Computed values

compound  case  theory  remark  result
wurtzite ZnO alloyed with Ca at 25% of the cation sites  (0001) film at +1% biaxial strain, one quasi-random Zn36Ca12O48 cell, uniform polarization reversal through the layered hexagonal structure  r2SCAN+rVV10  not checked against measurements  polarization switching barrier 121.8 meV per formula unit; energy of the switched state relative to the initial state, with the dopant sites unchanged 4.5 meV per formula unit; P$_{sp}$ (half the switching charge along c) 64.4 μC cm⁻²
hexagonal wurtzite Al$_{0.75}$Sc$_{0.25}$N with a cation-site Ca fraction of 4.17% and an anion-site O fraction of 4.17%  stress-free, one quasi-random Al34Sc12Ca2N46O2 cell, uniform polarization reversal through the layered hexagonal structure  r2SCAN+rVV10  not checked against measurements  polarization switching barrier 126.1 meV per formula unit; energy of the switched state relative to the initial state, with the dopant sites unchanged 12.7 meV per formula unit; P$_{sp}$ (half the switching charge along c) 111.0 μC cm⁻²
polar orthorhombic (Pca21) ZrO2 with Lu on 6.25% of the cation sites and compensating vacancies on 1.56% of the O sites  (001) film at 0% biaxial strain, one quasi-random Zr30Lu2O63 cell, uniform polarization reversal with oxygen crossing the cation planes, through Pbcm  LDA  not checked against measurements  polarization switching barrier 140.3 meV per formula unit; energy of the switched state relative to the initial state, with the dopant sites unchanged 1.7 meV per formula unit; P$_{sp}$ (half the switching charge along c) 66.4 μC cm⁻²
Pca2₁ HfO$_{2}$ with an uncompensated oxygen-vacancy concentration of 3.12% of the O sublattice  (001) film at +2% biaxial strain, Hf32O62 cell, uniform polarization reversal with the polar and spacer layers swapping roles  PBEsol  not checked against measurements  polarization switching barrier 32.1 meV per formula unit; energy of the switched state relative to the initial state, with the dopant sites unchanged 16.4 meV per formula unit; P$_{sp}$ (half the switching charge along c) 48.4 μC cm⁻²
wurtzite ZnO alloyed with Cd at 8.33% of the cation sites  (0001) film at -1% biaxial strain, one quasi-random Zn44Cd4O48 cell, uniform polarization reversal through the layered hexagonal structure  LDA  not checked against measurements  polarization switching barrier 313.1 meV per formula unit; energy of the switched state relative to the initial state, with the dopant sites unchanged 0.0 meV per formula unit; P$_{sp}$ (half the switching charge along c) 90.7 μC cm⁻²
Pca2₁ HfO$_{2}$ with 6.25% Sn on the cation sites  (111) film at 0% biaxial strain, one quasi-random Hf30Sn2O64 cell, uniform polarization reversal with the polar and spacer layers swapping roles  r2SCAN  not checked against measurements  polarization switching barrier 49.8 meV per formula unit; energy of the switched state relative to the initial state, with the dopant sites unchanged 0.0 meV per formula unit; P$_{sp}$ (half the switching charge along c) 50.2 μC cm⁻²
wurtzite-structure AlN containing 16.7 at.% beryllium and 16.7 at.% germanium relative to total cations  stress-free, one quasi-random Al32Be8Ge8N48 cell, lowest unconstrained path found for polarization reversal in 48 formula units  HSE06 on r2SCAN+rVV10 geometries  not checked against measurements  polarization switching barrier 86.6 meV per formula unit
polar orthorhombic (Pca21) Hf$_{0.5}$Zr$_{0.5}$O$_{2}$ with Sr on 6.25% of the cation sites and Ta on 12.5% of the cation sites  stress-free, one quasi-random Hf13Zr13Ta4Sr2O64 cell, lowest unconstrained path found for polarization reversal in 32 formula units  r2SCAN  not checked against measurements  polarization switching barrier 22.8 meV per formula unit
vacancy-compensated Ba-doped Pca2₁ Hf$_{0.5}$Zr$_{0.5}$O$_{2}$, Ba on 3.12% of cation sites and vacancies on 1.56% of O sites  (111) film at 0% biaxial strain, one quasi-random Zr16Hf15BaO63 cell, uniform polarization reversal with the polar and spacer layers swapping roles  HSE06 on r2SCAN+rVV10 geometries  not checked against measurements  polarization switching barrier 61.1 meV per formula unit
hexagonal wurtzite Al$_{0.75}$Sc$_{0.25}$N with a cation-site Si fraction of 8.33% and an anion-site C fraction of 8.33%  stress-free, one quasi-random Al32Sc12Si4C4N44 cell, uniform polarization reversal through the layered hexagonal structure  LDA  not checked against measurements  polarization switching barrier 128.7 meV per formula unit; energy of the switched state relative to the initial state, with the dopant sites unchanged 43.2 meV per formula unit; P$_{sp}$ (half the switching charge along c) 117.7 μC cm⁻²
Pca2₁ ZrO$_{2}$ with 12.5% Ce on the cation sites  (111) film at +2% biaxial strain, one quasi-random Zr28Ce4O64 cell, uniform polarization reversal with oxygen crossing the cation planes, through Pbcm  r2SCAN  not checked against measurements  polarization switching barrier 156.5 meV per formula unit; energy of the switched state relative to the initial state, with the dopant sites unchanged -6.3 meV per formula unit; P$_{sp}$ (half the switching charge along c) 76.9 μC cm⁻²
wurtzite-structure AlN containing 16.7 at.% magnesium and 16.7 at.% silicon relative to total cations  (0001) film at -3% biaxial strain, one quasi-random Al32Mg8Si8N48 cell, uniform polarization reversal through the layered hexagonal structure  r2SCAN  not checked against measurements  polarization switching barrier 639.8 meV per formula unit; energy of the switched state relative to the initial state, with the dopant sites unchanged 0.7 meV per formula unit; P$_{sp}$ (half the switching charge along c) 148.7 μC cm⁻²
vacancy-compensated Lu-doped Pca2₁ Hf$_{0.5}$Zr$_{0.5}$O$_{2}$, Lu on 6.25% of cation sites and vacancies on 1.56% of O sites  (111) film at 0% biaxial strain, one quasi-random Hf15Zr15Lu2O63 cell, uniform polarization reversal through the tetragonal structure  LDA  not checked against measurements; probably an upper bound  polarization switching barrier 42.6 meV per formula unit
wurtzite-structure GaN containing 8.33 at.% magnesium and 8.33 at.% titanium relative to total cations  (0001) film at -2% biaxial strain, one quasi-random Ga40Mg4Ti4N48 cell, lowest unconstrained path found for polarization reversal in 48 formula units  HSE06 on r2SCAN+rVV10 geometries  not checked against measurements  polarization switching barrier 104.9 meV per formula unit
polar orthorhombic (Pca21) HfO2 with Y on 6.25% of the cation sites and compensating vacancies on 1.56% of the O sites  (001) film at +1% biaxial strain, one quasi-random Hf30Y2O63 cell, uniform polarization reversal with oxygen crossing the cation planes, through Pbcm  PBEsol  not checked against measurements  polarization switching barrier 167.5 meV per formula unit; energy of the switched state relative to the initial state, with the dopant sites unchanged 3.2 meV per formula unit; P$_{sp}$ (half the switching charge along c) 67.9 μC cm⁻²
vacancy-compensated Lu-doped Pca2₁ HfO$_{2}$, Lu on 6.25% of cation sites and vacancies on 1.56% of O sites  (111) film at -2% biaxial strain, one quasi-random Hf30Lu2O63 cell, uniform polarization reversal through the tetragonal structure  r2SCAN+rVV10  not checked against measurements  polarization switching barrier 54.6 meV per formula unit; energy of the switched state relative to the initial state, with the dopant sites unchanged 12.4 meV per formula unit; P$_{sp}$ (half the switching charge along c) 53.0 μC cm⁻²; spontaneous polarization along the film normal 31.5 μC cm⁻²
wurtzite GaN with Li on 16.7% of the cation sites and Ta on 16.7% of the cation sites  stress-free, one quasi-random Ga32Li8Ta8N48 cell, uniform polarization reversal through the layered hexagonal structure  r2SCAN  not checked against measurements  polarization switching barrier 182.7 meV per formula unit; energy of the switched state relative to the initial state, with the dopant sites unchanged -8.0 meV per formula unit; P$_{sp}$ (half the switching charge along c) 115.9 μC cm⁻²
Hf$_{0.5}$Zr$_{0.5}$O$_{2}$ in the polar orthorhombic Pca2_1 phase  (101) film at -3% biaxial strain, one quasi-random Hf16Zr16O64 cell, lowest unconstrained path found for polarization reversal in 32 formula units  HSE06 on r2SCAN+rVV10 geometries  not checked against measurements; the path passes a structure below both polar states; its saddle is one of uniform reversal  polarization switching barrier 8.8 meV per formula unit
polar orthorhombic (Pca21) HfO$_{2}$ with Y on 12.5% of the cation sites and W on 6.25% of the cation sites  stress-free, one quasi-random Hf26Y4W2O64 cell, uniform polarization reversal with oxygen crossing the cation planes, through Pbcm  r2SCAN+rVV10  not checked against measurements  polarization switching barrier 174.8 meV per formula unit; energy of the switched state relative to the initial state, with the dopant sites unchanged 1.8 meV per formula unit; P$_{sp}$ (half the switching charge along c) 70.8 μC cm⁻²
wurtzite-structure GaN containing 4.17 at.% magnesium and 4.17 at.% tin relative to total cations  stress-free, one quasi-random Ga44Mg2Sn2N48 cell, uniform polarization reversal through the layered hexagonal structure  LDA  not checked against measurements  polarization switching barrier 447.0 meV per formula unit; energy of the switched state relative to the initial state, with the dopant sites unchanged 0.9 meV per formula unit; P$_{sp}$ (half the switching charge along c) 134.5 μC cm⁻²
wurtzite GaN alloyed with Cr at 25% of the cation sites  stress-free, one quasi-random Ga36Cr12N48 cell, uniform polarization reversal through the layered hexagonal structure  HSE06 on r2SCAN+rVV10 geometries  not checked against measurements; a structure has almost no gap, so the k-mesh may be too coarse; an electronic state is unsure  polarization switching barrier 246.0 meV per formula unit
wurtzite-structure AlN containing 4.17 at.% beryllium and 4.17 at.% zirconium relative to total cations  stress-free, one quasi-random Al44Be2Zr2N48 cell, lowest unconstrained path found for polarization reversal in 48 formula units  PBEsol  not checked against measurements  polarization switching barrier 80.3 meV per formula unit
wurtzite-structure GaN containing 8.33 at.% zinc and 8.33 at.% silicon relative to total cations  (0001) film at +2% biaxial strain, one quasi-random Ga40Zn4Si4N48 cell, lowest unconstrained path found for polarization reversal in 48 formula units  r2SCAN  not checked against measurements  polarization switching barrier 94.4 meV per formula unit
wurtzite-structure GaN containing 16.7 at.% calcium and 16.7 at.% zirconium relative to total cations  (0001) film at 0% biaxial strain, one quasi-random Ga32Ca8Zr8N48 cell, uniform polarization reversal through the layered hexagonal structure  PBEsol  not checked against measurements  polarization switching barrier 302.0 meV per formula unit; energy of the switched state relative to the initial state, with the dopant sites unchanged -2.6 meV per formula unit; P$_{sp}$ (half the switching charge along c) 113.2 μC cm⁻²